Simulation summary

## BiSc3SeTe5, sheet
LDA results
remark: doubtful
E_vac − E_VBM: 5.17 eV

## S1 Se1 W1, two-dimensional crystal, ε_biax = -0.75% in plane
PBEsol results
remark: doubtful
E_vac − E_VBM: 5.79 eV

## Pt1 Se4 Zr1, two-dimensional crystal
r²SCAN results
E_vac − E_VBM: 5.24 eV

## molybdenum ditelluride (MoTe2), two-dimensional crystal, uniaxial strain of +4.5% in the sheet plane, transverse to the shortest primitive vector
PBEsol results
E_vac − E_VBM: 4.96 eV